First-principles data

DFT (r2SCAN) gives ErPdHg (space group P-62m, No. 189) a heat of formation of -0.78 eV/atom. r²SCAN+rVV10 gives InSn2Bi (space group Pmmn, No. 59) a heat of formation of 0.05 eV/atom. DFT (r2SCAN) gives ZrNb7 (space group R-3m, No. 166) a heat of formation of 0.05 eV/atom. DFT (PBEsol) gives ThFe2Si2 (space group I4/mmm) a heat of formation of -0.76 eV/atom. DFT (r2SCAN) gives CaAg11Al (space group C2/m, No. 12) a heat of formation of -0.09 eV/atom. r²SCAN+U predicts that LuCu6Ta7O22 (space group P2/c, No. 13) has a heat of formation of -2.58 eV/atom. DFT (r2SCAN) predicts that Y2Ge3 (space group Immm) has a heat of formation of -0.80 eV/atom. r²SCAN+U gives HfVO3 (space group R3c, No. 161) a heat of formation of -3.16 eV/atom.